r2SCAN meta-GGA run on LuAl3O6 (No. 146), neutral aluminum vacancy (site 2 of 3), 40-atom supercell finished: net spin magnetic moment per cell = 3 Bohr magnetons, largest on-site spin moment = 0.383 Bohr magnetons
DFT (PBEsol) run on ZrTiO4 (No. 26), chlorine at the oxygen position (next to 1 Ti and 2 Zr), sublattice concentration 1/16 finished: net spin magnetic moment per cell = 1 Bohr magnetons, largest on-site spin moment = 0.206 Bohr magnetons
r2SCAN meta-GGA run on Na2PdC2 (No. 164), boron at the carbon position, sublattice concentration 1/12 (remark: doubtful) finished: net spin magnetic moment per cell = 1 Bohr magnetons, largest on-site spin moment = 0.270 Bohr magnetons
DFT-LDA run on ZnGeN2 (No. 156), neutral zinc vacancy, 36-atom supercell (remark: doubtful) finished: net spin magnetic moment per cell = 0.148 Bohr magnetons, largest on-site spin moment = 0.036 Bohr magnetons
mBJ run on Tl3VSe4 (No. 217), arsenic at the selenium position, sublattice concentration 1/16 finished: net spin magnetic moment per cell = 1.001 Bohr magnetons, largest on-site spin moment = 0.243 Bohr magnetons
DFT (PBEsol) run on MnGa2S4 (I-4), neutral Ga vacancy (site 1 of 2), 35-atom cell finished: net spin magnetic moment per cell = 22 Bohr magnetons, largest on-site spin moment = 4.036 Bohr magnetons
DFT (PBEsol) run on BaAg2SnS4 (I222), Fe substituting for Sn, 1 in 4 (remark: doubtful: the moment doesn't fit the electron count, so bands are partly filled on this k-mesh) finished: net spin magnetic moment per cell = 4.817 Bohr magnetons, largest on-site spin moment = 3.419 Bohr magnetons
r2SCAN meta-GGA run on CdZn3S3Se (No. 8), phosphorus at the sulfur position (site 2 of 6), 8.33% P doping (remark: doubtful) finished: net spin magnetic moment per cell = 0.125 Bohr magnetons, largest on-site spin moment = 0.035 Bohr magnetons
DFT (PBE) run on LiGaS2 (No. 156), neutral lithium-on-gallium antisite defect, 36-atom supercell (remark: doubtful) finished: net spin magnetic moment per cell = 0.500 Bohr magnetons, largest on-site spin moment = 0.235 Bohr magnetons
DFT (PBE) run on Hf2ZrSe6 (No. 164), bismuth at the zirconium position, sublattice concentration 1/4 (remark: doubtful) finished: net spin magnetic moment per cell = 0.000 Bohr magnetons, largest on-site spin moment = 0.000 Bohr magnetons
HSE06 hybrid DFT run on In6SbAs4P (Cm), neutral Sb-on-In antisite (site 4 of 4), 36-atom cell finished: net spin magnetic moment per cell = 0.000 Bohr magnetons, largest on-site spin moment = 0.000 Bohr magnetons
r2SCAN meta-GGA run on Bi3SbTe6, tin at the bismuth position (site 2 of 3) in a sheet, sublattice concentration 1/6 (remark: doubtful: the moment doesn't fit the electron count, so bands are partly filled on this k-mesh) finished: net spin magnetic moment per cell = 0.778 Bohr magnetons, largest on-site spin moment = 0.112 Bohr magnetons